Calculated properties

crystal; symmetry; system; method; remark; result
2,2,6,6-tetramethyl-3,5-heptanedione (enol) adsorbed on hydroxylated monoclinic HfO2(-111), with 2.3 terminal OH and 2.3 bridging OH per nm²; -; coverage 0.57 × 10¹⁴ cm⁻², molecular state; HSE06-D3//r2SCAN+rVV10; "not checked against measurements; at best metastable, as a reacted form is lower in r2SCAN+rVV10"; adsorption energy (negative if bound) -1.78 eV
CoCl2(10-14); -; reaction Co* + Cl* + HCOOH(g) → Co(HCOO)* + HCl(g) at a top Co atom (originally bonded to 5 Cl), 1.49 nm² cell; HSE06-D3(BJ)//r2SCAN+rVV10; not checked against measurements; reaction energy of the ligand's uptake 0.31 eV
α-Al2O3; -; C–C defect pair (C_Al–C_O), charge +3, atom: C with 3 O at 1.38 to 1.52 Å and 1 C at 1.49 Å, part of the defect; HSE06 ΔSCF on r2SCAN geometries; such values missed their lab check; C 1s BE shift referenced to the carbon-on-aluminum defect with charge +1 -0.98 eV
a-In-Ga-O (cation ratio In:Ga = 1:5); -; "Ga atom (neighbours O at 1.83, 1.85, 1.86 and 1.93 Å; nearest metal In at 3.00 Å; 4.41 Å from the defect) at an O vacancy holding two H (charge +1; as H2; the missing O was bonded to 3 Ga; nearest metals Ga at 2.2 Å, Ga at 2.2 Å, Ga at 2.5 Å, In at 3.5 Å and Ga at 3.7 Å)"; LAK on r2SCAN geometries; "not checked against measurements; a learned potential made the glass; it may ionize in a larger cell; the isotropic part lacks core polarization; this form is never the stable one in HSE06"; "isotropic hyperfine coupling a_iso of gallium-69 163 MHz; ⁶⁹Ga principal hyperfine coupling (smallest in magnitude) 159 MHz; ⁶⁹Ga hyperfine coupling A_yy (intermediate-magnitude principal value) 159 MHz; principal ⁶⁹Ga HFCC (largest in magnitude) 170 MHz"
fcc Rh; -; migration of the Ga_Rh–V_Rh pair, path: the lowest for long-range travel; DFT (PBEsol); this method missed its lab check; "migration volume (positive if pressure raises the barrier) 2.1 Å³; biaxial strain sensitivity of the activation energy for migration, (111) plane, tension positive, signed minimum over orientations -76 meV/%; strain derivative of the migration barrier for biaxial strain in the (111) plane (tensile positive), maximum over orientations -33 meV/%; lower limit over orientations of the slope of hopping barrier versus tensile strain, uniaxial loading along [100] -112 meV/%; highest change in migration barrier per unit tensile strain over all orientations, uniaxial stress along [100] 33 meV/%"
formation of trigonal-bipyramidal [InCl2(H2O)3]⁺(aq) from octahedral [InCl2(H2O)4]⁺(aq) (both singlets); -; equation balanced using liquid H2O; LC-ωPBE-D3(BJ)/SMD//B3LYP-D4 with no outer waters; not checked against measurements; ΔG°(25 °C) 18.3 kJ mol⁻¹
cubic In2O3; -; C–N defect pair (C_O–N_O), charge +3, C1 symmetry, local vibrational mode: the highest of 7, shared by the defect's C and N; r2SCAN meta-GGA; its lab check passed, but had no case like this; "harmonic vibrational frequency 1522 cm-1; harmonic vibrational frequency with the defect's ¹⁴N replaced by ¹⁵N 1506 cm-1; harmonic vibrational wavenumber after ¹²C → ¹³C isotopic substitution of the defect's C 1482 cm-1"
gas-phase reaction AlMe3 + NH3 → AlMe2(NH2) + CH4; -; -; ωB97M(2)//PBE0-D3(BJ); not checked against measurements; enthalpy of reaction at 298 K -103.0 kJ mol⁻¹
water-mediated Ge–F bond cleavage in aqueous [GeF4–F]⁻; -; neat H₂O, associative path, 3 added explicit H₂O; PBE0-D3(BJ)/SMD//B3LYP-D4; this method missed its lab check; "Gibbs free energy barrier at 25 °C (largest rise from the reactants or any preceding minimum) 55.0 kJ mol⁻¹; log10 of the reaction rate per bond in 1/s from the Eyring equation for pure water at 25 °C 3.2"
reaction CHNH* → HCN* + H* on Ru/Si-terminated CsCl-type RuSi(110); -; -; harmonic transition-state theory on rev-vdW-DF2; this method missed its lab check on barriers; "base-10 logarithm of the forward reaction rate constant in s⁻¹ at 200 °C -0.5; base-10 logarithm of the forward reaction rate constant in s⁻¹ at 300 °C 1.8; base-10 logarithm of the forward reaction rate constant in s⁻¹ at 400 °C 3.4; log10 of the reverse rate constant in s⁻¹ at 300 °C, per site at unit coverages 4.1"
Pd2Si; P-62m; interstitial Pd; r2SCAN + dilute-defect thermodynamics; "not checked against measurements; the crystal distorts easily, so it may depend on the cell; a host atom left its site as it relaxed; may depend on the cell's size"; E_f,eff (low T, stoichiometric composition) 0.76 eV
Ni2LaB2C; I4/mmm; r2SCAN-optimized geometry; LAK; -; "specific Sharvin conductance, (001) plane 0.431 ×10¹⁵ S/m²; specific Sharvin conductance, (100) plane 0.668 ×10¹⁵ S/m²; specific Sharvin conductance, (110) plane 0.656 ×10¹⁵ S/m²; specific Sharvin conductance, (101) plane 0.647 ×10¹⁵ S/m²; specific Sharvin conductance, (111) plane 0.648 ×10¹⁵ S/m²"